Computed values

We ran GGA-PBEsol on Ba2Rh2Zn (R-3m, rhombohedral) (remark: doubtful) and found that its mean density of states in a window of roughly ±0.2 eV centred on EF is 0.821 states/eV per atom.
When AgSn2Te3 (Immm, orthorhombic) (+3% uniaxial strain along [010]) is calculated with r²SCAN+rVV10, the mean density of states in a window of roughly ±0.2 eV centred on EF is 0.378 states/eV per atom.
When InAsSnS (R3m) (on the lattice of InSbSnS) is calculated with GGA-PBEsol, the mean density of states in a window of roughly ±0.2 eV centred on EF is 0.185 states/eV per atom and the average vF is 4.803 10⁵ m/s.
When Sc6Ga2C (Fm-3m, cubic) is calculated with HSE (remark: doubtful: the average over energy may be far from the value at the Fermi level itself, and can even change the other way), the mean density of states in a window of roughly ±0.2 eV centred on EF is 0.641 states/eV per atom.